Simulation summary

formula & system & theory & remark & result \\
\hline
amorphous In-Ga oxide (In:Ga = 1:5) & O atom (neighbours Ga at 1.81 Å (which has 4 O), Ga at 2.03 Å (6 O), Ga at 2.05 Å (5 O), Ga at 2.19 Å (5 O); 2.34 Å from the defect) at an O vacancy (charge +2; the missing O was bonded to 3 Ga; nearest metals Ga at 2.1 Å, Ga at 2.5 Å, Ga at 2.8 Å, Ga at 3.1 Å and Ga at 3.2 Å) & LAK on r2SCAN geometries & such values missed their lab check; a learned potential made the glass; the sign means little, as η is near 1 & C_Q (e²qQ/h) of ¹⁷O 2.24 MHz; asymmetry parameter η of the electric field gradient tensor 0.99 \\
amorphous In-Zn oxide (In:Zn = 5:1) & O atom (bonded to 4 In; to 3 In without the defect; 3.03 Å from the defect) at an O vacancy (charge +2; the missing O was bonded to 3 In; nearest metals In at 1.9 Å, In at 2.0 Å, In at 2.2 Å, In at 3.7 Å and In at 3.9 Å) & HSE06 on r2SCAN geometries & such values missed their lab check; a learned potential made the glass & C_Q (e²qQ/h) of ¹⁷O 1.60 MHz \\
amorphous InGaZnO4 & O atom (bonded to 1 In, 2 Ga and 1 Zn; 2.66 Å from the defect) at an O vacancy holding one H (charge -1; as H on metal; the missing O was bonded to 2 In and 1 Zn; nearest metals In at 1.8 Å, In at 1.9 Å, Zn at 2.2 Å, Ga at 2.8 Å and Ga at 3.0 Å) & LAK on r2SCAN geometries & such values missed their lab check; a learned potential made the glass; the structure isn't a minimum in HSE06; it may ionize in a larger cell; metals trap two of the electrons, and in HSE06 such forms are almost never as stable as charge +1; the sign means little, as η is near 1 & C_Q (e²qQ/h) of ¹⁷O -3.31 MHz \\
amorphous Ga-Zn oxide (Ga:Zn = 2:1) & O atom (bonded to 2 Ga and 1 Zn; 3.89 Å from the defect) at an O vacancy with one H 3.4 Å away (charge +1; as H on metal; the missing O was bonded to 2 Ga and 1 Zn; the metals nearest to the vacant site are Ga at 1.7 Å, Ga at 2.0 Å, Zn at 2.1 Å, Ga at 3.3 Å and Zn at 3.4 Å) & r2SCAN & such values missed their lab check; a learned potential made the glass & C_Q (e²qQ/h) of ¹⁷O 5.50 MHz; asymmetry parameter η of the electric field gradient tensor 0.40 \\
a-InGaO (In:Ga = 2:1) & O atom (bonded to 3 In and 1 Ga; to 2 In and 1 Ga without the defect; 2.89 Å from the defect) at an O vacancy (charge 0; the missing O was bonded to 4 In; nearest metals In at 1.7 Å, In at 1.9 Å, In at 2.3 Å, In at 2.4 Å and Ga at 3.5 Å) & LAK on r2SCAN geometries & such values missed their lab check; a learned potential made the glass; it may ionize in a larger cell & C_Q (e²qQ/h) of ¹⁷O 2.58 MHz \\
a-InGaO (In:Ga = 1:2) & O atom (bonded to 1 In and 3 Ga; 3.88 Å from the defect) at an O vacancy (charge +2; the missing O was bonded to 3 In and 1 Ga; nearest metals Ga at 2.3 Å, In at 2.3 Å, In at 2.4 Å, In at 2.7 Å and Ga at 2.9 Å) & r2SCAN & such values missed their lab check; a learned potential made the glass & C_Q (e²qQ/h) of ¹⁷O 3.39 MHz; asymmetry parameter η of the electric field gradient tensor 0.73 \\
a-GaZnO (Ga:Zn = 1:2) & O atom (bonded to 4 Zn at 1.92 to 2.11 Å), defect-free quenched configuration #7 & HSE06 on r2SCAN geometries & such values missed their lab check; a learned potential made the glass & C_Q (e²qQ/h) of ¹⁷O 1.75 MHz \\
a-InGaZnO (In:Ga:Zn = 1:1:2) & O atom (bonded to 1 In, 1 Ga and 1 Zn at 1.83 to 2.18 Å), defect-free quenched configuration #8 & r2SCAN & such values missed their lab check; a learned potential made the glass & C_Q (e²qQ/h) of ¹⁷O 3.28 MHz; asymmetry parameter η of the electric field gradient tensor 0.68 \\
amorphous In-Ga-Zn oxide (In:Ga:Zn = 1:4:1) & O atom (bonded to 2 Ga and 1 Zn at 1.83 to 1.96 Å), defect-free, quenched sample 4 & r2SCAN & such values missed their lab check; a learned potential made the glass & C_Q (e²qQ/h) of ¹⁷O 4.23 MHz; asymmetry parameter η of the electric field gradient tensor 0.86 \\
a-InGaO (In:Ga = 3:1) & O atom (bonded to 2 In and 1 Ga; 3.73 Å from the defect) at interstitial H (charge +1; as a hydroxyl; nearest metals In at 2.7 Å, In at 2.7 Å, In at 2.8 Å, In at 2.9 Å and In at 3.0 Å) & r2SCAN & such values missed their lab check; a learned potential made the glass; includes a lasting rearrangement of the glass & C_Q (e²qQ/h) of ¹⁷O 5.13 MHz; asymmetry parameter η of the electric field gradient tensor 0.42 \\
a-InGaZnO (In:Ga:Zn = 1:3:6) & O atom (bonded to 1 Ga and 3 Zn; 3.86 Å from the defect) at interstitial H (charge -1; as H on metal; nearest metals Zn at 1.6 Å, Zn at 1.8 Å, Ga at 2.5 Å, Zn at 3.1 Å and Zn at 3.3 Å) & LAK on r2SCAN geometries & such values missed their lab check; a learned potential made the glass; usually not the lowest form at this charge & C_Q (e²qQ/h) of ¹⁷O -1.75 MHz \\
a-GaZnO (Ga:Zn = 1:5) & O atom (bonded to 3 Zn at 1.87 to 1.90 Å), defect-free quenched configuration #3 & HSE06 on r2SCAN geometries & such values missed their lab check; a learned potential made the glass & C_Q (e²qQ/h) of ¹⁷O 2.75 MHz \\